{"compound": "ordered Sb2Se0.5Te2.5", "space_group": "P1", "system": "+1% biaxial strain in the (010) plane, other dimensions held", "method": "HSE06", "calculated E_gap [eV]": 0.43}
{"compound": "cubic strontium hafnate", "lab value": "band gap = 6.1 eV (cubic perovskite)", "method": "HSE06@PBE", "calculated E_gap [eV]": 5.57}